* rhombohedral IPSrZr (R3m): r2SCAN (remark: doubtful: the average over energy may be far from the value at the Fermi level itself, and can even change the other way) N(E) within ~0.2 eV of EF 0.379 states/eV per atom
* tetragonal Ba₂LuO₆W (P4/mmm), +2% uniaxial strain along [100], other dimensions held: MVS N(E) within ~0.2 eV of EF 0.122 states/eV per atom
* VRuCoIn (P4mm): AM05 N(E) within ~0.2 eV of EF 0.885 states/eV per atom, average vF 1.358 10⁵ m/s, spin polarization ratio near the Fermi energy 44.24 %, maximum site-projected spin moment 0.907 μ_B
* orthorhombic molybdenum diphosphide (Cmc2₁), at 9 GPa: HSE06 N(E) within ~0.2 eV of EF 0.110 states/eV per atom